1. HfMoZrTi2N5 in Cm, No. 8: r²SCAN (remark: doubtful: the cell and its end members may not have kept one structure) energy of mixing from Hf2ZrTi2N5 and Mo2ZrTi2N5 in the C2/m structure -8.883 meV/atom